First-principles data

r2SCAN gives ZnSiTe3 in C2/m a calculated least direct gap of 1.56 eV.
r2SCAN gives NaNbN₂ in #166 a formation energy of -1.00 eV per atom.
r2SCAN predicts that ReCoNi₄ in #174 has a formation energy of 0.07 eV per atom.
r²SCAN+rVV10 predicts that CaCdSn in #62 has a calculated band gap of 0.00 eV.